Simulation summary

## hydroxylated m-ZrO₂(-111) at a bridging OH coverage of 4.5 nm⁻², adsorbed product of the step O-H* + Zr(NEtMe)4 → O-Zr(NEtMe)3* + HNEtMe, coverage = 0.75/nm2
r2SCAN on r2SCAN+rVV10 geometries results
remark: the product may have lower forms
shift of the vacuum level by the adsorbate (relative to the adsorbate-free surface): -0.31 eV

## α-Al₂O₃ (0001) (hydroxylated, bridging OH: 15.3 nm⁻²), intact adsorbed GeH2, coverage = 0.73/nm2
r2SCAN on r2SCAN+rVV10 geometries results
shift of the vacuum level by the adsorbate (relative to the adsorbate-free surface): 0.60 eV